DFT results

formula	symmetry	system	theory	remark	change of the net moment by a vacancy [μB]
tetragonal CaLaPt	P4/mmm, No. 123	neutral lanthanum vacancy	r²SCAN	-	0.00
hexagonal MoSe	P6$_3$/m, No. 176	neutral selenium vacancy	r²SCAN	-	0.00
KAgP2O6	P21/c	neutral O vacancy	HSE	-	0.00
monoclinic HgNd$_2$O$_4$	C2/m, No. 12	neutral oxygen vacancy	r²SCAN	4f moments left out	0.00
triclinic CoIr$_3$O$_{12}$Sr$_4$	P$\bar{1}$, No. 2	neutral oxygen vacancy	r²SCAN	-	-2.05
trigonal Bi$_3$SeTe$_2$	P$\bar{3}$m1, No. 164	neutral selenium vacancy	r2SCAN+rVV10	-	0.00
trigonal In$_3$N$_2$Y$_9$	P$\bar{3}$m1, No. 164	neutral nitrogen vacancy	r²SCAN	-	1.29
hexagonal N$_2$WY	P6$_3$/mmc, No. 194	neutral tungsten vacancy	r²SCAN	-	-8.99